DFT results

compound & case & functional & remark & quadrupole coupling C_Q of ¹⁷O [MHz] \\
\hline
low-density a-InGaZnO$_4$ (ρ = 4.75 g/cm³) & O atom (bonded to 1 In, 1 Ga and 1 Zn; 2.69 Å from the defect) at interstitial H (charge -1; as a hydroxyl; nearest metals Zn at 2.4 Å, Zn at 2.4 Å, Zn at 2.5 Å, Zn at 2.5 Å and Ga at 2.6 Å) & LAK on r2SCAN geometries & such values missed their lab check; a learned potential made the glass; it may ionize in a larger cell; metals trap two of the electrons, and in HSE06 such forms are almost never as stable as charge +1 & 3.52 \\